Calculated properties

formula & case & functional & mean Born effective charge on Ti atoms [e] & mean Born effective charge on Hf atoms [e] & mean Born effective charge on Zr atoms [e] & mean Born effective charge on O atoms [e] \\
\hline
Hf$_{0.5}$Zr$_{0.5}$O$_2$ (Pca2₁) doped with Ti at 12.5% of the cation sublattice & (111) epitaxial film, +2% biaxial strain, alloy modeled by one Hf$_{14}$Zr$_{14}$Ti$_4$O$_{64}$ SQS & r2SCAN+rVV10 & 5.41 & 5.32 & 5.36 & -2.67 \\